Calculated properties

Hf2AlN MAX phase, (10-10) surface, film thickness 13.7 Å by PET-OMat-S (machine-learned potential) => surface energy σ 2.16 J/m²
Mg2La3Pt2AuIn [Amm2, No. 38], (010) surface, film thickness 13.2 Å by AM05 (remark: doubtful: it includes the strain energy of another functional's geometry) => surface energy σ 1.34 J/m²